First-principles data

the gas-phase dissociation SbH2(SiH3) → SbH(SiH3) + H | B2GP-PLYP-D3(BJ)//ωB97X-D3(BJ) (remark: not checked against measurements) | BDE at 0 K: 2.68 eV
gas-phase C7F8 fragmentation yielding C6F5 and CF3, parent molecule: octafluorotoluene | ωB97M-V//ωB97X-D3(BJ) (remark: not checked against measurements) | BDE at 0 K: 4.70 eV
gas-phase GaO(OH) fragmentation yielding GaO and OH | PBE0-D3(BJ)//ωB97X-D3(BJ) (remark: not checked against measurements) | BDE at 0 K: 3.60 eV
gas-phase dissociation TiMeCl → TiCl + CH3 | r2SCAN-D4//ωB97X-D3(BJ) (remark: not checked against measurements) | BDE at 0 K: 2.56 eV
the gas-phase dissociation TiCl3(NH2) → TiCl3 + NH2 | r2SCAN-D4//ωB97X-D3(BJ) (remark: not checked against measurements) | BDE at 0 K: 3.49 eV
the gas-phase dissociation GaMe2(OCH2CF3) → GaMe(OCH2CF3) + CH3 | ωB97M-V//ωB97X-D3(BJ) (remark: not checked against measurements) | BDE at 0 K: 3.24 eV
the gas-phase dissociation CH2=CF → C2HF + H, parent molecule: 1-fluorovinyl radical | PBE0-D3(BJ)//ωB97X-D3(BJ) (remark: not checked against measurements) | BDE at 0 K: 2.32 eV
dissociation of LaO(OH) into La(OH) and O in the gas phase | CCSD(T)//ωB97X-D3(BJ) (remark: not checked against measurements) | BDE at 0 K: 7.13 eV